Calculated properties

HSE06 hybrid DFT run on Sr6GaN5 (P63/mcm), XPS Ga 2p3/2 signal finished: binding energy from the valence band top = 1112.64 eV
r2SCAN meta-GGA run on BT2 (Pnma), XPS Ba 3d signal, reference: barium, in space group 229 finished: binding energy from the valence band top = 777.57 eV, binding energy shift = -2.93 eV, initial state part of the shift = -4.88 eV, screening part of the shift = 1.95 eV
HSE06 hybrid DFT run on RbAuUSe3 (Cmcm), Rb 3d5/2 core level finished: binding energy from the valence band top = 108.11 eV
HSE06 hybrid DFT run on wurtz-stannite Ag2CdGeS4, XPS Ag 3d5/2 signal finished: binding energy from the valence band top = 364.92 eV